According to r2SCAN meta-GGA, CaSn₅ (space group No. 65) has a width of hyperbolic range of 0.00 eV and a mean interband ε2 from 800 to 2500 nm of 74.
According to r2SCAN meta-GGA, Sr₃Pt₃Zn₈ (space group No. 71) has a width of hyperbolic range of 0.00 eV and a mean interband ε2 from 800 to 2500 nm of 33.
According to r2SCAN meta-GGA, Hf₃TiRh₄ (space group No. 123) has a width of hyperbolic range of 0.00 eV and a mean interband ε2 from 800 to 2500 nm of 31.
According to r2SCAN meta-GGA, Y2Rh3CuSi4 (space group P-4m2) has a width of hyperbolic range of 0.00 eV and a mean interband ε2 from 800 to 2500 nm of 43.
At the r2SCAN meta-GGA level, In₈GaSn₂ (space group No. 71) shows a width of hyperbolic range of 0.00 eV and a mean interband ε2 from 800 to 2500 nm of 100.
At the r2SCAN meta-GGA level, Sc₆Pd₅In (space group No. 71) shows a width of hyperbolic range of 0.00 eV and a mean interband ε2 from 800 to 2500 nm of 20.
At the r2SCAN meta-GGA level, BaSrLa₂ (space group No. 99) shows a width of hyperbolic range of 0.00 eV and a mean interband ε2 from 800 to 2500 nm of 41.
According to r2SCAN meta-GGA, Ba₂PdPtIn₄ (space group No. 38) has a width of hyperbolic range of 0.00 eV and a mean interband ε2 from 800 to 2500 nm of 34.
According to r2SCAN meta-GGA, TaAu2Zn (space group P4/mmm) has a width of hyperbolic range of 0.00 eV and a mean interband ε2 from 800 to 2500 nm of 24.
At the r2SCAN meta-GGA level, HfTiAg2Ge4 (space group P4mm) shows a width of hyperbolic range of 0.00 eV and a mean interband ε2 from 800 to 2500 nm of 42.
At the r2SCAN meta-GGA level, CaLaZn₃ (space group No. 63) shows a width of hyperbolic range of 0.00 eV and a mean interband ε2 from 800 to 2500 nm of 42.
According to r2SCAN meta-GGA, Sc₄Ni₂RhAu (space group No. 166) has a width of hyperbolic range of 0.00 eV and a mean interband ε2 from 800 to 2500 nm of 21.
According to r2SCAN meta-GGA, ScZr4Rh (space group C2/m) has a width of hyperbolic range of 0.00 eV and a mean interband ε2 from 800 to 2500 nm of 49.
According to r2SCAN meta-GGA, Ra3Al2Ge2 (space group Immm) has a width of hyperbolic range of 0.24 eV and a mean interband ε2 from 800 to 2500 nm of 10.
At the r2SCAN meta-GGA level, Y₃Ni₂Ge₇ (space group No. 65) shows a width of hyperbolic range of 0.00 eV and a mean interband ε2 from 800 to 2500 nm of 45.
At the r2SCAN meta-GGA level, Y₃RhPd₂ (space group No. 65) shows a width of hyperbolic range of 0.00 eV and a mean interband ε2 from 800 to 2500 nm of 17.
According to r2SCAN meta-GGA, Sr3Pd2Ga9 (space group Immm) has a width of hyperbolic range of 0.00 eV and a mean interband ε2 from 800 to 2500 nm of 44.
At the r2SCAN+rVV10 level, In₂Bi (space group No. 63) shows a width of hyperbolic range of 0.00 eV and a mean interband ε2 from 800 to 2500 nm of 60.
According to r2SCAN meta-GGA, TiAg₂Zn₄ (space group No. 65) has a width of hyperbolic range of 0.00 eV and a mean interband ε2 from 800 to 2500 nm of 39.
At the r2SCAN meta-GGA level, La₂Ir₃CuGe₄ (space group No. 115) shows a width of hyperbolic range of 0.00 eV and a mean interband ε2 from 800 to 2500 nm of 44.
According to r2SCAN meta-GGA, YPdIn₆ (space group No. 123) has a width of hyperbolic range of 0.00 eV and a mean interband ε2 from 800 to 2500 nm of 48.
According to r2SCAN+rVV10, Ba₂AgTe₄ (space group No. 115) has a width of hyperbolic range of 1.74 eV and a mean interband ε2 from 800 to 2500 nm of 3.7.
According to r2SCAN meta-GGA, CaMg₂Pt₂ (space group No. 127) has a width of hyperbolic range of 0.00 eV and a mean interband ε2 from 800 to 2500 nm of 26.
At the r2SCAN meta-GGA level, Y₄ZrIr₅ (space group No. 123) shows a width of hyperbolic range of 0.00 eV and a mean interband ε2 from 800 to 2500 nm of 45.
According to r2SCAN meta-GGA, SmZnTl (space group P63/mmc) has a width of hyperbolic range of 0.00 eV and a mean interband ε2 from 800 to 2500 nm of 36.
At the r2SCAN meta-GGA level, CaAg4Zn (space group Pmma) shows a width of hyperbolic range of 0.00 eV and a mean interband ε2 from 800 to 2500 nm of 51.
According to r2SCAN meta-GGA, Zr₄NS₅ (space group No. 12) has a width of hyperbolic range of 0.67 eV and a mean interband ε2 from 800 to 2500 nm of 3.6.
At the r2SCAN meta-GGA level, Hf₂Zr₃ (space group No. 15) shows a width of hyperbolic range of 0.00 eV and a mean interband ε2 from 800 to 2500 nm of 40.
At the r2SCAN meta-GGA level, CaPtGaAl₂ (space group No. 107) shows a width of hyperbolic range of 0.00 eV and a mean interband ε2 from 800 to 2500 nm of 25.
According to r2SCAN meta-GGA, YSc₂Pt₃ (space group No. 123) has a width of hyperbolic range of 0.00 eV and a mean interband ε2 from 800 to 2500 nm of 13.
According to r2SCAN meta-GGA, SrNi₅Sn₃ (space group No. 63) has a width of hyperbolic range of 0.00 eV and a mean interband ε2 from 800 to 2500 nm of 39.
According to r2SCAN meta-GGA, LaPt2Ga2 (space group I4/mmm) has a width of hyperbolic range of 0.00 eV and a mean interband ε2 from 800 to 2500 nm of 29.